{"formula": "Ga7AlP4As4", "sg": "R3m", "case": "neutral Ga-on-P antisite (site 4 of 4), 48-atom cell", "xc": "hybrid DFT (HSE06)", "remark": "doubtful: the moment doesn't fit the electron count, so bands are partly filled on this k-mesh", "theoretical largest eigenvalue gap in the neighborhood of the Fermi level [eV]": 0.848, "theoretical highest occupied to lowest unoccupied eigenvalue gap [eV]": 0.000, "net spin magnetic moment per cell [μ_B]": 1, "maximum site-projected spin moment [μ_B]": 0.128}
{"formula": "Zn4Ba4N", "sg": "I4/mmm, no. 139", "case": "substitutional Rb impurity at the Ba site, 1 in 16", "xc": "DFT (r2SCAN)", "lattice constant a [angstrom]": 7.940, "unit-cell parameter c [angstrom]": 8.692, "mean nearest-neighbor distance dNN of the dopant site [angstrom]": 3.122, "change in cell volume per atom [%]": 0.791}